According to r2SCAN+rVV10, non-crystalline HfSrOxNy (Hf:Sr = 72:28, O:N = 71:29) (remark: a learned potential made the glass; this method failed its lab check; its conductivities tend to be low) has a vibrational thermal conductivity at 100 K in the Allen–Feldman model of 0.384 W m-1 K-1, a vibrational thermal conductivity at 150 K in the Allen–Feldman model of 0.501 W m-1 K-1, a vibrational thermal conductivity at 200 K in the Allen–Feldman model of 0.588 W m-1 K-1, a vibrational thermal conductivity at 250 K in the Allen–Feldman model of 0.650 W m-1 K-1, a vibrational thermal conductivity at 400 K in the Allen–Feldman model of 0.749 W m-1 K-1 and a vibrational thermal conductivity at 500 K in the Allen–Feldman model of 0.779 W m-1 K-1.
At the r2SCAN+rVV10 level, amorphous Si77Y18Ca5 oxynitride with 43% N (remark: a learned potential made the glass; this method failed its lab check; its conductivities tend to be low) shows a vibrational thermal conductivity at 100 K in the Allen–Feldman model of 0.397 W m-1 K-1, a vibrational thermal conductivity at 150 K in the Allen–Feldman model of 0.576 W m-1 K-1, a vibrational thermal conductivity at 200 K in the Allen–Feldman model of 0.706 W m-1 K-1, a vibrational thermal conductivity at 250 K in the Allen–Feldman model of 0.802 W m-1 K-1, a vibrational thermal conductivity at 400 K in the Allen–Feldman model of 0.974 W m-1 K-1 and a vibrational thermal conductivity at 500 K in the Allen–Feldman model of 1.04 W m-1 K-1.